Simulation summary

Zr2Si2TeSe (P4mm) by DFT (PBEsol) -> C44 70.98 GPa, Hill-averaged Poisson ratio 0.202, longitudinal sound velocity vl (polycrystalline) 5.365 km s⁻¹, speed of sound (shear waves, polycrystal) 3.279 km s⁻¹, Debye temperature from elastic constants 400.2 K
MgAg₂SnSe₄ (I-42m, tetragonal) by MACE-MPA-0 (machine-learned potential) -> C44 16.31 GPa, Hill-averaged Poisson ratio 0.373
PtNi₂Cu₃ (P3m1, trigonal) by EAM (force field) -> C44 47.69 GPa, Hill-averaged Poisson ratio 0.337, longitudinal sound velocity vl (polycrystalline) 4.321 km s⁻¹, speed of sound (shear waves, polycrystal) 2.140 km s⁻¹, Debye temperature from elastic constants 312.9 K
Mg3La3PdIn2 (P-62m) by MACE-MPA-0 (machine-learned potential) -> C44 40.58 GPa, Hill-averaged Poisson ratio 0.257, longitudinal sound velocity vl (polycrystalline) 4.016 km s⁻¹, speed of sound (shear waves, polycrystal) 2.296 km s⁻¹, Debye temperature from elastic constants 251.9 K
Rb₂CdCl₂Br₂ (I4/mmm, tetragonal) by PET-OMAD-S (machine-learned potential) -> C44 3.79 GPa, Hill-averaged Poisson ratio 0.330, longitudinal sound velocity vl (polycrystalline) 2.776 km s⁻¹, speed of sound (shear waves, polycrystal) 1.399 km s⁻¹, Debye temperature from elastic constants 146.3 K
Mg₂Cd₃SeTe₄ (R3m, rhombohedral) by MACE-MPA-0 (machine-learned potential) -> C44 10.36 GPa, Hill-averaged Poisson ratio 0.341, longitudinal sound velocity vl (polycrystalline) 3.303 km s⁻¹, speed of sound (shear waves, polycrystal) 1.623 km s⁻¹, Debye temperature from elastic constants 166.7 K
TiCo₆Si₆ (P6/mmm, hexagonal) by MACE-MPA-0 (machine-learned potential) -> C44 89.84 GPa, Hill-averaged Poisson ratio 0.276, longitudinal sound velocity vl (polycrystalline) 7.373 km s⁻¹, speed of sound (shear waves, polycrystal) 4.101 km s⁻¹, Debye temperature from elastic constants 596.0 K
Ba₂Ag₃In₆ (P-62m, hexagonal) by PET-OMAD-S (machine-learned potential) -> C44 16.31 GPa, Hill-averaged Poisson ratio 0.336, longitudinal sound velocity vl (polycrystalline) 3.046 km s⁻¹, speed of sound (shear waves, polycrystal) 1.515 km s⁻¹, Debye temperature from elastic constants 168.9 K